DFT results

## Y-substituted Ga$_{0.75}$Sc$_{0.25}$N in the zinc blende structure, with an Y cation site fraction of 2.08%, 0 GPa, Ga$_{35}$Sc$_{12}$YN$_{48}$ quasirandom supercell, single configuration
r²SCAN+rVV10 results
effective coordination number of N: 3.9
mean bond length of nitrogen atoms: 1.985 Å

## NaCl-type Ga$_{0.75}$Sc$_{0.25}$N with Al substituting 16.7% of the cations, 0 GPa, Ga$_{28}$Sc$_{12}$Al$_8$N$_{48}$ quasirandom supercell, single configuration
r²SCAN+rVV10 results
effective coordination number of N: 5.9
mean bond length of nitrogen atoms: 2.124 Å